| Crystal | Symmetry | Method | Result |
|---|---|---|---|
| trigonal ThGaInCl6 | P-31c, #163 | r²SCAN+rVV10 | calculated least direct gap with spin-orbit coupling 3.36 eV |
| monoclinic In2Mg2NaCl7 | C2/m, #12 | r²SCAN+rVV10 | distance to the next valence band 0.12 eV |